First-principles data

1. amorphous In-Ga-Zn oxide (In:Ga:Zn = 2:2:1), O atom (bonded to 2 In and 1 Ga at 1.91 to 2.10 Å), defect-free, quenched sample 7: r2SCAN with semicore states (remark: such values missed their lab check; a learned potential made the glass) ¹⁷O QCC (C_Q) 5.06 MHz